First-principles data

| Crystal | Case | Method | Remark | Surface formation energy (mean of both faces, relative to the crystal and free HF and H2O at 0 K) [J/m^2] | Energy with respect to the bulk monoclinic (P21/c) phase and isolated HF and H<sub>2</sub>O molecules at 0 K [meV per cation] | Substitution energy per O replaced with 2 F, relative to the clean slab, with HF as reactant and H<sub>2</sub>O as by-product (negative if exothermic) [eV] | abs. face-to-face vacuum-level offset [eV] |
|---|---|---|---|---|---|---|---|
| a free-standing (-101) film of 8 cation layers cut from monoclinic (P21/c) Hf0.5Zr0.5O2 | Hf and Zr in alternate planes, with 1 × (O replaced by 2 F) on each face per 35 Å² cell | PBEsol on r2SCAN+rVV10 geometries | not checked against measurements | 0.25 | 68.6 | -2.519 | 0.00 |